DFT results

crystal	symmetry	theory	result
iridium indium hydride IrInH6	C2	r2SCAN with spin–orbit coupling	VB spin splitting 0.00 meV; valence-band spin-splitting strength αv 0.10 eV Å; SOC-induced conduction-band spin splitting 51 meV
TiO2	I4/mmm	r2SCAN with spin–orbit coupling	VB spin splitting 0.00 meV; valence-band spin-splitting strength αv 0.00 eV Å; SOC-induced conduction-band spin splitting 0.00 meV; CB spin-splitting coefficient α 0.00 eV Å
RbCuF4	P21/c	r2SCAN with spin–orbit coupling	VB spin splitting 0.00 meV; valence-band spin-splitting strength αv 0.00 eV Å; SOC-induced conduction-band spin splitting 0.00 meV; CB spin-splitting coefficient α 0.00 eV Å
Sn2GeTe3	P-3m1	r2SCAN with spin–orbit coupling	VB spin splitting 0.00 meV; valence-band spin-splitting strength αv 0.00 eV Å; SOC-induced conduction-band spin splitting 0.00 meV; CB spin-splitting coefficient α 0.00 eV Å
potassium aluminum chromium oxide KAlCr2O8	P-3m1	r2SCAN with spin–orbit coupling	VB spin splitting 0.00 meV; valence-band spin-splitting strength αv 0.00 eV Å; SOC-induced conduction-band spin splitting 0.00 meV; CB spin-splitting coefficient α 0.00 eV Å
KTaN2	I-42d	r2SCAN with spin–orbit coupling	VB spin splitting 0.00 meV; SOC-induced conduction-band spin splitting 0.00 meV; CB spin-splitting coefficient α 0.07 eV Å
CsBiMgI6	P312	r2SCAN with spin–orbit coupling	VB spin splitting 180 meV; SOC-induced conduction-band spin splitting 260 meV
Ca10Si3O12(SO4)3F2	P-6	r2SCAN with spin–orbit coupling	VB spin splitting 0.00 meV; SOC-induced conduction-band spin splitting 0.00 meV
Li2B3O4F3	P212121	r2SCAN with spin–orbit coupling	VB spin splitting 0.00 meV; SOC-induced conduction-band spin splitting 0.00 meV
C12H23N2P	Cmc21	r2SCAN with spin–orbit coupling	VB spin splitting 0.00 meV; SOC-induced conduction-band spin splitting 0.00 meV
Tl4Ta2Se11	P-1	r2SCAN with spin–orbit coupling	VB spin splitting 0.00 meV; valence-band spin-splitting strength αv 0.00 eV Å; SOC-induced conduction-band spin splitting 0.00 meV; CB spin-splitting coefficient α 0.00 eV Å
C3H9N3O2	P212121	r2SCAN with spin–orbit coupling	VB spin splitting 0.00 meV; SOC-induced conduction-band spin splitting 0.00 meV
La2Mg3SiP6	Pnma	r2SCAN with spin–orbit coupling	VB spin splitting 0.00 meV; valence-band spin-splitting strength αv 0.00 eV Å; SOC-induced conduction-band spin splitting 0.00 meV; CB spin-splitting coefficient α 0.00 eV Å
beta-SbBr3	-	r2SCAN with spin–orbit coupling	VB spin splitting 0.00 meV; valence-band spin-splitting strength αv 0.00 eV Å; SOC-induced conduction-band spin splitting 0.00 meV; CB spin-splitting coefficient α 0.00 eV Å
BaAg2SnTe3S	P1	r2SCAN with spin–orbit coupling	VB spin splitting 45 meV; valence-band spin-splitting strength αv 0.57 eV Å; SOC-induced conduction-band spin splitting 23 meV; CB spin-splitting coefficient α 0.62 eV Å
YSb3Te6	P21/m	r2SCAN with spin–orbit coupling	VB spin splitting 0.00 meV; valence-band spin-splitting strength αv 0.00 eV Å; SOC-induced conduction-band spin splitting 0.00 meV; CB spin-splitting coefficient α 0.00 eV Å
PdAsS	Pbcn	r2SCAN with spin–orbit coupling	VB spin splitting 0.00 meV; valence-band spin-splitting strength αv 0.00 eV Å; SOC-induced conduction-band spin splitting 0.00 meV; CB spin-splitting coefficient α 0.00 eV Å
C6H8N4S	C2/c	r2SCAN with spin–orbit coupling	VB spin splitting 0.00 meV; valence-band spin-splitting strength αv 0.00 eV Å; SOC-induced conduction-band spin splitting 0.00 meV; CB spin-splitting coefficient α 0.00 eV Å
K2CeTe3O12	R-3m	r2SCAN with spin–orbit coupling	VB spin splitting 0.00 meV; valence-band spin-splitting strength αv 0.00 eV Å; SOC-induced conduction-band spin splitting 0.00 meV; CB spin-splitting coefficient α 0.00 eV Å
RbK3(NO3)4	R32	r2SCAN with spin–orbit coupling	VB spin splitting 0.00 meV; SOC-induced conduction-band spin splitting 0.00 meV
Zn2ScO2(PO4)	C2/c	r2SCAN with spin–orbit coupling	VB spin splitting 0.00 meV; valence-band spin-splitting strength αv 0.00 eV Å; SOC-induced conduction-band spin splitting 0.00 meV; CB spin-splitting coefficient α 0.00 eV Å
C7H8BrNO	P-1	r2SCAN with spin–orbit coupling	VB spin splitting 0.00 meV; valence-band spin-splitting strength αv 0.00 eV Å; SOC-induced conduction-band spin splitting 0.00 meV; CB spin-splitting coefficient α 0.00 eV Å
C12H12Cu2O4S4	P21/c	r2SCAN with spin–orbit coupling	VB spin splitting 0.00 meV; valence-band spin-splitting strength αv 0.00 eV Å; SOC-induced conduction-band spin splitting 0.00 meV; CB spin-splitting coefficient α 0.00 eV Å
sodium nickel sulfide NaNi2S3	P-3m1	r2SCAN with spin–orbit coupling	VB spin splitting 0.00 meV; valence-band spin-splitting strength αv 0.00 eV Å; SOC-induced conduction-band spin splitting 0.00 meV; CB spin-splitting coefficient α 0.00 eV Å